Simulation summary

## Al₄CO₄ in Cmc2₁
G0W0 from r²SCAN results
computed smallest vertical QP gap minus fundamental QP gap (G₀W₀ without e–h interaction): 0.16 eV

## Na₂SeO₄ in P2₁/c
G0W0 from r²SCAN results
computed smallest vertical QP gap minus fundamental QP gap (G₀W₀ without e–h interaction): 0.10 eV

## ordered Mg₀.₈Zn₀.₂Se in R3m
G0W0 from r²SCAN results
computed smallest vertical QP gap minus fundamental QP gap (G₀W₀ without e–h interaction): 0.00 eV

## zinc blende ZnSe
G0W0 from r²SCAN results
computed smallest vertical QP gap minus fundamental QP gap (G₀W₀ without e–h interaction): 0.00 eV

## Li2SrSiSe4 in I-42m
G0W0 from r²SCAN results
computed smallest vertical QP gap minus fundamental QP gap (G₀W₀ without e–h interaction): 0.00 eV

## La₂Zn₂O₅ (lanthanum zinc oxide) in Pnma
G0W0 from r²SCAN results
computed smallest vertical QP gap minus fundamental QP gap (G₀W₀ without e–h interaction): 0.00 eV

## Mg3ZnO4 in Pm-3m
G0W0 from r²SCAN results
computed smallest vertical QP gap minus fundamental QP gap (G₀W₀ without e–h interaction): 1.28 eV

## Ca₂Ti₃O₈ (calcium titanium oxide) in C2/m
G0W0 from r²SCAN results
computed smallest vertical QP gap minus fundamental QP gap (G₀W₀ without e–h interaction): 0.18 eV

## wolframite-type MgWO₄
G0W0 from r²SCAN results
computed smallest vertical QP gap minus fundamental QP gap (G₀W₀ without e–h interaction): 0.04 eV

## CaMo₅O₈ (calcium molybdenum oxide) in P2₁/c
G0W0 from r²SCAN results
computed smallest vertical QP gap minus fundamental QP gap (G₀W₀ without e–h interaction): 0.00 eV

## YInN₂ (yttrium indium nitride) in Pmma
G0W0 from r²SCAN results
computed smallest vertical QP gap minus fundamental QP gap (G₀W₀ without e–h interaction): 0.05 eV

## Ba2CaO3 in P-3m1
G0W0 from r²SCAN results
computed smallest vertical QP gap minus fundamental QP gap (G₀W₀ without e–h interaction): 0.13 eV

## Bi₃SbO₇ in P-1
G0W0 from r²SCAN results
computed smallest vertical QP gap minus fundamental QP gap (G₀W₀ without e–h interaction): 0.10 eV

## Tl₂Ti₄O₉ (thallium titanium oxide) in C2/m
G0W0 from r²SCAN results
computed smallest vertical QP gap minus fundamental QP gap (G₀W₀ without e–h interaction): 0.03 eV

## pyrite-type SnO2 in Pa-3
G0W0 from r²SCAN results
computed smallest vertical QP gap minus fundamental QP gap (G₀W₀ without e–h interaction): 0.11 eV

## tetragonal double perovskite Sr₂CdWO₆
G0W0 from r²SCAN results
computed smallest vertical QP gap minus fundamental QP gap (G₀W₀ without e–h interaction): 0.00 eV